Calculated properties

compound & symmetry & functional & result \\
\hline
NbFe2Pd6 & C2/m & DFT-r2SCAN & spontaneous magnetization 0.61 T; spin polarization at the Fermi level -25 % \\
Ba1 Pb4 S5 & No. 71 & r²SCAN shifted to the HSE06 gap with spin–orbit coupling & n (E ∥ a, λ = 589 nm) 4.23; refractive index at 589 nm for light polarized along b 4.57; RI at 589 nm (along c) 4.07 \\
Mn2 Pd9 Y1 & No. 123 & DFT-r2SCAN & enthalpy of formation -0.52 eV/atom \\
Ca1 Cu1 Se1 Te2 Y1 & No. 63 & r²SCAN+rVV10 & electron effective mass along a 0.34 m0; electron effective mass along b 0.90 m0; effective electron mass in the c direction 0.97 m0 \\
Au1 B2 Ca3 Pd9 & No. 164 & DFT-r2SCAN & mean Bader atomic volume of calcium 13.7 Å3; mean Bader atomic volume of palladium 20.6 Å3; mean Bader atomic volume of gold 25.2 Å3; mean Bader atomic volume of boron 6.2 Å3 \\
Na3 Pa2 Pu1 Te6 & No. 12 & r²SCAN+rVV10 & first-neighbor distance r(Pa–Te) 3.12 angstrom; first-neighbor distance r(Na–Te) 3.17 angstrom; first-neighbor distance r(Pu–Te) 3.17 angstrom \\
Bi4 Mg5 Sr1 & No. 164 & r²SCAN+rVV10 & mean atomic volume 29.6 Å^3/atom \\
Cs1 Mg4 P3 & No. 123 & r²SCAN+rVV10 shifted to the HSE06 gap & refractive index at 589 nm (E ⊥ c) 2.73; RI at 589 nm (along c) 2.69 \\